Within r²SCAN+SOC, electrons in InGeO3 (P-31m) is found to have a Seebeck coefficient α for a doping density of 1e+18/cm³ at 900 K of -466 μV K⁻¹, a Seebeck coefficient α for a doping density of 1e+19/cm³ at 900 K of -272 μV K⁻¹ and a Seebeck coefficient α for a doping density of 1e+20/cm³ at 900 K of -107 μV K⁻¹.
Free carriers (electrons) in La4NiO8 (Cmmm) was studied in HSE06+SOC, where its Seebeck coefficient α for a doping density of 1e+18/cm³ at 900 K equals -766 μV K⁻¹, its Seebeck coefficient α for a doping density of 1e+19/cm³ at 900 K equals -568 μV K⁻¹, its Seebeck coefficient α for a doping density of 1e+20/cm³ at 900 K equals -369 μV K⁻¹ and its Seebeck coefficient α for a doping density of 1e+21/cm³ at 900 K equals -169 μV K⁻¹.
Within HSE06+SOC, hole carriers in Ag8Te3Se (P1) is found to have a Seebeck coefficient α for a doping density of 1e+18/cm³ at 900 K of -113 μV K⁻¹, a Seebeck coefficient α for a doping density of 1e+19/cm³ at 900 K of 368 μV K⁻¹, a Seebeck coefficient α for a doping density of 1e+20/cm³ at 900 K of 273 μV K⁻¹ and a Seebeck coefficient α for a doping density of 1e+21/cm³ at 900 K of 98 μV K⁻¹.
Electrons in Cd2OS (Cmc21) was studied in HSE06+SOC, where its Seebeck coefficient α for a doping density of 1e+18/cm³ at 900 K equals -400 μV K⁻¹, its Seebeck coefficient α for a doping density of 1e+19/cm³ at 900 K equals -213 μV K⁻¹ and its Seebeck coefficient α for a doping density of 1e+20/cm³ at 900 K equals -76 μV K⁻¹.
Within r²SCAN+SOC, hole carriers in CdZn4Te5 (P3m1) is found to have a Seebeck coefficient α for a doping density of 1e+18/cm³ at 900 K of 509 μV K⁻¹, a Seebeck coefficient α for a doping density of 1e+19/cm³ at 900 K of 316 μV K⁻¹ and a Seebeck coefficient α for a doping density of 1e+20/cm³ at 900 K of 164 μV K⁻¹.
Within r²SCAN+SOC, hole carriers in AgP3Se6 (C2) (remark: The undoped crystal's own electrons and holes change the coefficient by 10 μV/K or more up to 10¹⁸ per cm³ at 900 K, and the second set's often at heavier doping and lower temperature too. Those values hang on the gap, and on giving electrons and holes the same relaxation time. r2SCAN usually makes a gap too narrow. HSE06 gives these bands a gap of 1.38 eV) is found to have a Seebeck coefficient α for a doping density of 1e+18/cm³ at 900 K of 574 μV K⁻¹, a Seebeck coefficient α for a doping density of 1e+19/cm³ at 900 K of 452 μV K⁻¹, a Seebeck coefficient α for a doping density of 1e+20/cm³ at 900 K of 264 μV K⁻¹ and a Seebeck coefficient α for a doping density of 1e+21/cm³ at 900 K of 114 μV K⁻¹.
Free carriers (electrons) in Ag3TaS4 (P-43m) was studied in HSE06+SOC, where its Seebeck coefficient α for a doping density of 1e+18/cm³ at 900 K equals -709 μV K⁻¹, its Seebeck coefficient α for a doping density of 1e+19/cm³ at 900 K equals -511 μV K⁻¹, its Seebeck coefficient α for a doping density of 1e+20/cm³ at 900 K equals -317 μV K⁻¹ and its Seebeck coefficient α for a doping density of 1e+21/cm³ at 900 K equals -136 μV K⁻¹.
Hole carriers in Ag2GeTe3 (Cmc21) was studied in r²SCAN+SOC (remark: The undoped crystal's own electrons and holes change the coefficient by 10 μV/K or more up to 10¹⁸ per cm³ at 300 K, up to 10¹⁹ at 600 K and up to 10²⁰ at 900 K, and the second set's often at heavier doping and lower temperature too. Those values, of which some even have their sign reversed, hang on the gap, and on giving electrons and holes the same relaxation time. r2SCAN usually makes a gap too narrow. HSE06 gives these bands a gap of 0.44 eV), where its Seebeck coefficient α for a doping density of 1e+18/cm³ at 900 K equals 0 μV K⁻¹, its Seebeck coefficient α for a doping density of 1e+19/cm³ at 900 K equals 37 μV K⁻¹, its Seebeck coefficient α for a doping density of 1e+20/cm³ at 900 K equals 189 μV K⁻¹ and its Seebeck coefficient α for a doping density of 1e+21/cm³ at 900 K equals 97 μV K⁻¹.
Electrons in ScInS2 (R-3m) was studied in r²SCAN+SOC (remark: The undoped crystal's own electrons and holes change the coefficient by 10 μV/K or more up to 10¹⁸ per cm³ at 600 K and up to 10¹⁹ at 900 K, and the second set's often at heavier doping and lower temperature too. Those values, of which some even have their sign reversed, hang on the gap, and on giving electrons and holes the same relaxation time. r2SCAN usually makes a gap too narrow. HSE06 gives these bands a gap of 0.82 eV), where its Seebeck coefficient α for a doping density of 1e+18/cm³ at 900 K equals 60 μV K⁻¹, its Seebeck coefficient α for a doping density of 1e+19/cm³ at 900 K equals -401 μV K⁻¹, its Seebeck coefficient α for a doping density of 1e+20/cm³ at 900 K equals -335 μV K⁻¹ and its Seebeck coefficient α for a doping density of 1e+21/cm³ at 900 K equals -158 μV K⁻¹.
Within HSE06+SOC, holes in Sr3Al2MoO9 (P-3m1) is found to have a Seebeck coefficient α for a doping density of 1e+18/cm³ at 900 K of 826 μV K⁻¹, a Seebeck coefficient α for a doping density of 1e+19/cm³ at 900 K of 628 μV K⁻¹, a Seebeck coefficient α for a doping density of 1e+20/cm³ at 900 K of 430 μV K⁻¹ and a Seebeck coefficient α for a doping density of 1e+21/cm³ at 900 K of 241 μV K⁻¹.
Hole carriers in Na14Cd2O9 (P-3) was studied in r²SCAN+SOC (remark: The holes are so heavy that they may hop rather than move in bands, which the calculation assumes), where its Seebeck coefficient α for a doping density of 1e+18/cm³ at 900 K equals 944 μV K⁻¹, its Seebeck coefficient α for a doping density of 1e+19/cm³ at 900 K equals 747 μV K⁻¹, its Seebeck coefficient α for a doping density of 1e+20/cm³ at 900 K equals 548 μV K⁻¹ and its Seebeck coefficient α for a doping density of 1e+21/cm³ at 900 K equals 350 μV K⁻¹.
Within HSE06+SOC, holes in Ba2Ca(BO3)2 (C2/m) is found to have a Seebeck coefficient α for a doping density of 1e+18/cm³ at 900 K of 821 μV K⁻¹, a Seebeck coefficient α for a doping density of 1e+19/cm³ at 900 K of 623 μV K⁻¹, a Seebeck coefficient α for a doping density of 1e+20/cm³ at 900 K of 425 μV K⁻¹ and a Seebeck coefficient α for a doping density of 1e+21/cm³ at 900 K of 228 μV K⁻¹.
Within HSE06+SOC, free carriers (electrons) in vacancy-ordered double perovskite Cs2HfI6 is found to have a Seebeck coefficient α for a doping density of 1e+18/cm³ at 900 K of -755 μV K⁻¹, a Seebeck coefficient α for a doping density of 1e+19/cm³ at 900 K of -557 μV K⁻¹, a Seebeck coefficient α for a doping density of 1e+20/cm³ at 900 K of -358 μV K⁻¹ and a Seebeck coefficient α for a doping density of 1e+21/cm³ at 900 K of -157 μV K⁻¹.
Hole carriers in BaAg2SiTe3S (Cm) was studied in r²SCAN+SOC (remark: The undoped crystal's own electrons and holes change the coefficient by 10 μV/K or more up to 10¹⁸ per cm³ at 900 K, and the second set's often at heavier doping and lower temperature too. Those values hang on the gap, and on giving electrons and holes the same relaxation time. r2SCAN usually makes a gap too narrow. HSE06 gives these bands a gap of 1.28 eV), where its Seebeck coefficient α for a doping density of 1e+18/cm³ at 900 K equals 491 μV K⁻¹, its Seebeck coefficient α for a doping density of 1e+19/cm³ at 900 K equals 352 μV K⁻¹, its Seebeck coefficient α for a doping density of 1e+20/cm³ at 900 K equals 179 μV K⁻¹ and its Seebeck coefficient α for a doping density of 1e+21/cm³ at 900 K equals 87 μV K⁻¹.
Hole carriers in Li3BP2O8 (P-1) was studied in HSE06+SOC (remark: The holes are so heavy that they may hop rather than move in bands, which the calculation assumes), where its Seebeck coefficient α for a doping density of 1e+18/cm³ at 900 K equals 840 μV K⁻¹, its Seebeck coefficient α for a doping density of 1e+19/cm³ at 900 K equals 642 μV K⁻¹, its Seebeck coefficient α for a doping density of 1e+20/cm³ at 900 K equals 443 μV K⁻¹ and its Seebeck coefficient α for a doping density of 1e+21/cm³ at 900 K equals 245 μV K⁻¹.
Within r²SCAN+SOC, holes in Cu3PO4 (I-42m) (remark: The undoped crystal's own electrons and holes change the coefficient by 10 μV/K or more up to 10²¹ per cm³ at 300 K, up to 10²¹ at 600 K and up to 10²¹ at 900 K, and the second set's often at heavier doping and lower temperature too. Those values, of which some even have their sign reversed, hang on the overlap, and on giving electrons and holes the same relaxation time. r2SCAN can close a real gap. HSE06 gives these bands a gap of 1.26 eV) is found to have a Seebeck coefficient α for a doping density of 1e+18/cm³ at 900 K of -49 μV K⁻¹, a Seebeck coefficient α for a doping density of 1e+19/cm³ at 900 K of -49 μV K⁻¹, a Seebeck coefficient α for a doping density of 1e+20/cm³ at 900 K of -47 μV K⁻¹ and a Seebeck coefficient α for a doping density of 1e+21/cm³ at 900 K of -23 μV K⁻¹.
Within r²SCAN+SOC, free carriers (electrons) in Ba3SiS5 (I4/mcm) is found to have a Seebeck coefficient α for a doping density of 1e+18/cm³ at 900 K of -695 μV K⁻¹, a Seebeck coefficient α for a doping density of 1e+19/cm³ at 900 K of -497 μV K⁻¹, a Seebeck coefficient α for a doping density of 1e+20/cm³ at 900 K of -303 μV K⁻¹ and a Seebeck coefficient α for a doping density of 1e+21/cm³ at 900 K of -124 μV K⁻¹.
Within r²SCAN+SOC, free carriers (electrons) in β-KBiS2 (remark: The undoped crystal's own electrons and holes change the coefficient by 10 μV/K or more up to 10¹⁸ per cm³ at 900 K, and the second set's often at heavier doping and lower temperature too. Those values hang on the gap, and on giving electrons and holes the same relaxation time. r2SCAN usually makes a gap too narrow. HSE06 gives these bands a gap of 1.54 eV) is found to have a Seebeck coefficient α for a doping density of 1e+18/cm³ at 900 K of -547 μV K⁻¹, a Seebeck coefficient α for a doping density of 1e+19/cm³ at 900 K of -361 μV K⁻¹ and a Seebeck coefficient α for a doping density of 1e+20/cm³ at 900 K of -176 μV K⁻¹.
Within HSE06+SOC, electrons in In(NH3)(NH2)F2 (P21/c) is found to have a Seebeck coefficient α for a doping density of 1e+18/cm³ at 900 K of -534 μV K⁻¹, a Seebeck coefficient α for a doping density of 1e+19/cm³ at 900 K of -337 μV K⁻¹ and a Seebeck coefficient α for a doping density of 1e+20/cm³ at 900 K of -155 μV K⁻¹.
Free carriers (electrons) in BS2F3 (C2/c) was studied in r²SCAN+SOC, where its Seebeck coefficient α for a doping density of 1e+18/cm³ at 900 K equals -795 μV K⁻¹, its Seebeck coefficient α for a doping density of 1e+19/cm³ at 900 K equals -596 μV K⁻¹, its Seebeck coefficient α for a doping density of 1e+20/cm³ at 900 K equals -398 μV K⁻¹ and its Seebeck coefficient α for a doping density of 1e+21/cm³ at 900 K equals -201 μV K⁻¹.
Within HSE06+SOC, hole carriers in Sr3Al3Ge2SbO14 (P321) (remark: The holes are so heavy that they may hop rather than move in bands, which the calculation assumes) is found to have a Seebeck coefficient α for a doping density of 1e+18/cm³ at 900 K of 842 μV K⁻¹, a Seebeck coefficient α for a doping density of 1e+19/cm³ at 900 K of 644 μV K⁻¹, a Seebeck coefficient α for a doping density of 1e+20/cm³ at 900 K of 446 μV K⁻¹ and a Seebeck coefficient α for a doping density of 1e+21/cm³ at 900 K of 247 μV K⁻¹.
Within r²SCAN+SOC, free carriers (electrons) in Ba3La4O9 (R3) is found to have a Seebeck coefficient α for a doping density of 1e+18/cm³ at 900 K of -586 μV K⁻¹, a Seebeck coefficient α for a doping density of 1e+19/cm³ at 900 K of -388 μV K⁻¹, a Seebeck coefficient α for a doping density of 1e+20/cm³ at 900 K of -198 μV K⁻¹ and a Seebeck coefficient α for a doping density of 1e+21/cm³ at 900 K of -30 μV K⁻¹.
Within HSE06+SOC, hole carriers in MgSe2O5 (Pbcn) is found to have a Seebeck coefficient α for a doping density of 1e+18/cm³ at 900 K of 690 μV K⁻¹, a Seebeck coefficient α for a doping density of 1e+19/cm³ at 900 K of 492 μV K⁻¹, a Seebeck coefficient α for a doping density of 1e+20/cm³ at 900 K of 296 μV K⁻¹ and a Seebeck coefficient α for a doping density of 1e+21/cm³ at 900 K of 117 μV K⁻¹.
Within HSE06+SOC, free carriers (electrons) in CdS (R3m) is found to have a Seebeck coefficient α for a doping density of 1e+18/cm³ at 900 K of -418 μV K⁻¹ and a Seebeck coefficient α for a doping density of 1e+20/cm³ at 900 K of -80 μV K⁻¹.